Calculated properties

Compound, Case, Method, Shortest intermolecular Ga···C distance [angstrom]
solid Ga2(C2H6NO)2(Me)4 (C2H6NO has SMILES CN(C)[O-]), "molecular crystal, SG P21/c, 2 f.u./primitive cell", rev-vdW-DF2, 4.18